[r2SCAN] GaTi4O3 in Cm, No. 8: theoretical energy band gap = 0.00 eV
[G0W0@r2SCAN, before the exciton] LaTiTaO6 in P312, No. 149: theoretical G₀W₀ quasiparticle gap (excitonic effects neglected) = 5.64 eV